First-principles data

* aluminum and gallium co-doped monoclinic ZrO2 (P21/c) on 6.25% and 6.25% of cation sites respectively, with 3.12% of O sites vacant for charge compensation, no applied stress, one SQS realization with cell contents Zr28Al2Ga2O62: r²SCAN+rVV10 (remark: not checked against measurements) shortest pseudocubic lattice parameter 5.108 Å, length of the middle pseudocubic axis 5.158 Å, longest pseudocubic lattice constant 5.300 Å